Computed values

Compound & Case & Theory & Remark & Result \\
\hline
CHC adsorbed on the Ru(0001) surface & - & rev-vdW-DF2 & this method missed its lab check & formation energy w.r.t. CH4(g) + H2(g) 1.84 eV \\
N_O in low-density a-InGaZnO4 (5.53 g/cm³) & original O coordination: 1 Ga at 1.83 Å, 2 Zn at 1.98 and 2.49 Å, 1 In at 2.16 Å, electron chemical potential at the CBM, referred to half a molecule each of N2 and O2 & DD-PBE0 & a learned potential made the glass; not checked against measurements, and a related check on crystals missed; one site in one model & defect formation energy, q = +1 6.55 eV; defect formation energy, q = -1 3.43 eV \\